Computed values

With DFT (PBE), we obtain for In3PAs2 in I-4m2 a C<sub>44</sub> of 35.93 GPa, a ν<sub>H</sub> of 0.280, a theoretical Vickers hardness (H<sub>v</sub>, empirical model) of 4.117 GPa, a longitudinal sound speed in the polycrystalline material of 4.173 km s⁻¹, a speed of sound (shear waves, polycrystal) of 2.305 km s⁻¹ and a θ<sub>D</sub> from the mean sound velocity of 250.9 K. With PET-OMAD-S (machine-learned potential), we obtain for InAl<sub>2</sub>As<sub>3</sub> in P3m1, no. 156 a C<sub>44</sub> of 26.48 GPa, a ν<sub>H</sub> of 0.288, a theoretical Vickers hardness (H<sub>v</sub>, empirical model) of 4.617 GPa, a longitudinal sound speed in the polycrystalline material of 4.819 km s⁻¹, a speed of sound (shear waves, polycrystal) of 2.628 km s⁻¹ and a θ<sub>D</sub> from the mean sound velocity of 300.1 K.